crystal; space group; experiment; functional; E_form [eV/atom]
hexagonal Ba5In2Ga3Bi; No. 187; -; r2SCAN; -0.7
orthorhombic CaC; No. 63; -; r2SCAN; 0.2
Rb3F5; P4/mmm; -; r2SCAN; -2.2
monoclinic Nb2O5; No. 5; Nb2O5 (high-temperature form, P2/m): formation enthalpy = -454 kcal/mol (298 K); r2SCAN; -2.9